DFT results

crystal  system  method  remark  log10 of the rate in s⁻¹ per unoccupied site for gas-phase reactant at 1 Torr crossing the barrier at 800 °C  log10 of the rate in s⁻¹ per unoccupied site for gas-phase reactant at 1 Torr crossing the barrier at 1000 °C  log10 of the rate coefficient in s⁻¹ for crossing the barrier out of the adsorbed state at 400 °C  log10 of the rate coefficient in s⁻¹ for crossing the barrier out of the adsorbed state at 600 °C  log10 of the rate coefficient in s⁻¹ for crossing the barrier out of the adsorbed state at 800 °C  log10 of the rate coefficient in s⁻¹ for crossing the barrier out of the adsorbed state at 1000 °C
otherwise H-terminated Si(110)  reaction SnCl2(g) → SnCl2* (addition to dangling bonds; the Sn atom bridges the two sites) at two bonded surface atoms (bare Si and bare Si), surface supercell of 1.25 nm²  transition-state theory on rev-vdW-DF2//r2SCAN+rVV10  r2SCAN+rVV10 missed its lab check on barriers; a barrierless path may exist; a lower path may exist  4.2  3.8  10.8  11.2  11.4  11.6